Task: estimate the HSE (32% exact exchange) defect energies with charge neutrality result for AlGaN of 89.5% aluminum composition grown at 1300 °C and Δμ(N) = −1.1 eV with 10^17.6 silicon atoms per cm³.
Answer: log₁₀(n/cm⁻³) 17.08, log10 of the concentration of fixed negative charges in cm⁻³ 17.12 and donor chemical potential relative to saturation -0.0743 eV